Calculated properties

Calculations on a gain peak (mostly the antisymmetric deformation of CH3 bonded to N) in the infrared difference spectrum (after less before, reacting groups only, field normal to the surface, 20 cm-1 line width) of the step O-H* + SiMe2(NMe2)2 → O-SiMe2(NMe2)* + HNMe2 on (101)-oriented alpha-cristobalite SiO2 with 4.9 Q3 Si-OH surface sites per nm² (1.6 nm² supercell) with r2SCAN+rVV10 (remark: such values missed their lab check in r2SCAN+rVV10; the product may have lower forms) yield a harmonic wavenumber of 1495 cm-1.
Calculations on gaseous RhOCl2⁻ (triplet, anion of: dichlorooxorhodium) with ωB97X-D3(BJ) yield a harmonic wavenumber (mode 1 of 6 in ascending order) of 88 cm-1, a harmonic wavenumber (mode 2 of 6 in ascending order) of 118 cm-1, a harmonic wavenumber (mode 3 of 6 in ascending order) of 119 cm-1, a harmonic wavenumber (mode 4 of 6 in ascending order) of 290 cm-1, a harmonic wavenumber (mode 5 of 6 in ascending order) of 327 cm-1 and a harmonic wavenumber (mode 6 of 6 in ascending order) of 970 cm-1.
Calculations on carbon at the nitrogen position adjacent to an interstitial hydrogen atom (C_N–H_i) in sinoite (disilicon dinitride oxide) (charge 0, C1 symmetry, local vibrational mode: the only one, mainly a stretch of C-H) with PBEsol at r2SCAN's lattice yield a harmonic wavenumber of 2902 cm-1.
Calculations on the band of the twist of SiH2 bonded to two Si (mixed with the wag of SiH2 bonded to two Si; one mode per cell) at the reacting site after the step Si2H6(g) → Si2H5* + H* (at the two atoms of one dimer (bare Si and bare Si)) on clean Si(001)-2×1 (2.4 nm² cell) with r2SCAN+rVV10 (remark: the product may have lower forms) yield a harmonic wavenumber of 658 cm-1.
Calculations on a gain peak (mostly the symmetric C-H stretch of CH3 bonded to Si) in the infrared difference spectrum (after less before, reacting groups only, field normal to the surface, 20 cm-1 line width) of the step O-H* + SiMe3(NMe2) → O-SiMe3* + HNMe2 on 4H-SiC(0001), with one OH on each top Si atom (1.0 nm² cell) with r2SCAN+rVV10 (remark: an idealized termination; the product may have lower forms) yield a harmonic wavenumber of 3020 cm-1.
Calculations on gaseous OsF3 (name: osmium trifluoride) with ωB97X-D3(BJ) yield a harmonic wavenumber (mode 1 of 6 in ascending order) of 59 cm-1, a harmonic wavenumber (mode 2 of 6 in ascending order) of 187 cm-1, a harmonic wavenumber (mode 3 of 6 in ascending order) of 251 cm-1, a harmonic wavenumber (mode 4 of 6 in ascending order) of 669 cm-1, a harmonic wavenumber (mode 5 of 6 in ascending order) of 671 cm-1 and a harmonic wavenumber (mode 6 of 6 in ascending order) of 720 cm-1.
With PBEsol, we obtain for the band of the scissor of GeH2 bonded to two Ge (2 modes per cell) at the reacting site before the step H* + H* → H2(g) (with both atoms from the first of two neighbouring top atoms that aren't dimerised (GeH-H and GeH-H); each site atom also has an outer H) on H/Ge(001)-(2×1) (2.6 nm² supercell) a harmonic wavenumber (intensity-weighted mean) of 794 cm-1.
Calculations on gaseous MoSF⁻ (quintet, anion of: fluorosulfidomolybdenum) with ωB97X-D3(BJ) (remark: a ground state's spin is unsure) yield a harmonic wavenumber (mode 1 of 3 in ascending order) of 114 cm-1, a harmonic wavenumber (mode 2 of 3 in ascending order) of 486 cm-1 and a harmonic wavenumber (mode 3 of 3 in ascending order) of 530 cm-1.
With RPBE at r2SCAN's lattice, we obtain for Cu on Zn's site next to interstitial H in wurtzite ZnO (space group P63mc) (charge +1, Cs symmetry, local vibrational mode: the 3rd highest of 4, a bend or wag of H across its bond to O) a harmonic wavenumber of 689 cm-1.
Calculations on the band of the Mo-Cl stretch of Cl bonded to Mo (mixed with the Ru-O stretch of O bonded to Mo and Ru; one mode per cell) at the reacting site after the step MoO2Cl2 → MoO2Cl* + Cl* on pristine Ru(0001) slab (1.0 nm² supercell) with PBEsol (remark: such values missed their lab check in r2SCAN+rVV10; the product may have lower forms) yield a harmonic wavenumber of 408 cm-1.
With r2SCAN+rVV10, we obtain for the band of the bend of OH bonded to Hf (3 modes per cell) on hydroxylated m-HfO2(-111) with 2.3 terminal OH, 2.3 bridging OH and 2.3 adsorbed H2O per nm² (1.3 nm² supercell) (remark: such values missed their lab check in r2SCAN+rVV10) a harmonic wavenumber (intensity-weighted mean) of 711 cm-1 and a harmonic wavenumber with D in place of H of 540 cm-1.
Calculations on the band of the symmetric C-H stretch of CH3 bonded to N (5 modes per cell) at the reacting site after the step N-H* + Hf(NMe2)4 → N-Hf(NMe2)3* + HNMe2 on (10-10) surface of AlN with one NH2 group bonded to each outermost aluminum and one hydrogen atom to each outermost nitrogen (0.9 nm² supercell) with PBEsol (remark: the product may have lower forms) yield a harmonic wavenumber (intensity-weighted mean) of 2819 cm-1.
With RPBE at r2SCAN's lattice, we obtain for magnesium at the gallium position adjacent to an interstitial hydrogen atom (Mg_Ga–H_i) in beta-gallium oxide (space group C2/m, monoclinic) (charge 0, at a 6-fold site of Ga, C1 symmetry, local vibrational mode: the highest of 2, mainly a stretch of O-H) (remark: rough, as the stretch pulls hard on its neighbours) a harmonic wavenumber of 3234 cm-1.
With PBEsol, we obtain for the band of the scissor of NH2 bonded to Si (mixed with the antisymmetric deformation of CH3 bonded to N; one mode per cell) at the reacting site after the step N-H* + SiMe2(NMe2)2 → N-SiMe(NMe2)2* + CH4 on β-Si3N4(0001) with 6.0 NH2 and 6.0 NH per nm² (1.5 nm² cell) (remark: such values missed their lab check in r2SCAN+rVV10; the product may have lower forms) a harmonic wavenumber of 1460 cm-1.
With ωB97X-D3(BJ), we obtain for gaseous AlH3 (name: aluminium trihydride) a harmonic wavenumber (mode 1 of 6 in ascending order) of 718 cm-1, a harmonic wavenumber (mode 2 of 6 in ascending order) of 805 cm-1, a harmonic wavenumber (mode 3 of 6 in ascending order) of 805 cm-1, a harmonic wavenumber (mode 4 of 6 in ascending order) of 1953 cm-1, a harmonic wavenumber (mode 5 of 6 in ascending order) of 1954 cm-1 and a harmonic wavenumber (mode 6 of 6 in ascending order) of 1954 cm-1.
Calculations on carbon at the aluminum position adjacent to fluorine at the oxygen position (CAl–FO) in α-alumina (space group R-3c, rhombohedral) (charge 0, C1 symmetry, local vibrational mode: the 2nd highest of 2) with RPBE at r2SCAN's lattice (remark: its lab check passed, but had no case like this; may lie within the host's longitudinal optical band) yield a harmonic wavenumber of 883 cm-1.
Calculations on silicon at the gallium position adjacent to interstitial oxygen (Si_Ga–O_i) in InGaZnO4 (IGZO) (space group P2/m, monoclinic) (Ga and Zn ordered in rows, charge -1, C1 symmetry, local vibrational mode: the 2nd highest of 4) with HSE06 at r2SCAN's lattice (remark: its lab check passed, but had no case like this) yield a harmonic wavenumber of 908 cm-1.
With ωB97X-D3(BJ), we obtain for gaseous FeF3⁻ (quintet, anion of: iron trifluoride) a harmonic wavenumber (mode 1 of 6 in ascending order) of 139 cm-1, a harmonic wavenumber (mode 2 of 6 in ascending order) of 146 cm-1, a harmonic wavenumber (mode 3 of 6 in ascending order) of 170 cm-1, a harmonic wavenumber (mode 4 of 6 in ascending order) of 502 cm-1, a harmonic wavenumber (mode 5 of 6 in ascending order) of 550 cm-1 and a harmonic wavenumber (mode 6 of 6 in ascending order) of 551 cm-1.
Calculations on Nb on Zr's site next to interstitial H in monoclinic ZrO2 (space group P21/c) (charge 0, C1 symmetry, local vibrational mode: the 2nd highest of 3) with HSE06 at r2SCAN's lattice yield a harmonic wavenumber of 1217 cm-1.
With ωB97X-D3(BJ), we obtain for gaseous CBrI⁻ (doublet, anion of: bromoiodomethylene) a harmonic wavenumber (mode 1 of 3 in ascending order) of 129 cm-1, a harmonic wavenumber (mode 2 of 3 in ascending order) of 429 cm-1 and a harmonic wavenumber (mode 3 of 3 in ascending order) of 486 cm-1.
Calculations on the band of the in-plane vibration of H bonded to three W (the lower in wavenumber of 2 such; one mode per cell) at the reacting site before the step Cl* + H* → HCl (earlier: HCl dissociates at a bond to H) on pristine W(110) slab (1.1 nm² supercell) with rev-vdW-DF2 (remark: such values missed their lab check in r2SCAN+rVV10) yield a harmonic wavenumber of 732 cm-1.
Calculations on the band of the C-C stretch of CH3 bonded to C (mixed with the rock of CH3 bonded to C; one mode per cell) at the reacting site after the step AsH2C(CH3)3(g) → AsHC(CH3)3* + H* (at two bonded surface atoms (bare Al and bare As)) on clean AlAs(110) (1.4 nm² supercell) with PBEsol (remark: the product may have lower forms) yield a harmonic wavenumber of 813 cm-1.
Calculations on gaseous As4⁺ (doublet, cation of: tetraarsenic) with ωB97X-D3(BJ) yield a harmonic wavenumber (mode 1 of 6 in ascending order) of 157 cm-1, a harmonic wavenumber (mode 2 of 6 in ascending order) of 191 cm-1, a harmonic wavenumber (mode 3 of 6 in ascending order) of 212 cm-1, a harmonic wavenumber (mode 4 of 6 in ascending order) of 312 cm-1, a harmonic wavenumber (mode 5 of 6 in ascending order) of 313 cm-1 and a harmonic wavenumber (mode 6 of 6 in ascending order) of 390 cm-1.
Calculations on iron at the gallium position adjacent to phosphorus at the nitrogen position (FeGa–PN) in GaN (gallium nitride) (charge +1, C3v symmetry, local vibrational mode: the highest of 2, mainly a stretch of Fe-P, in a phonon gap) with r²SCAN (remark: its lab check passed, but had no case like this) yield a harmonic wavenumber of 428 cm-1.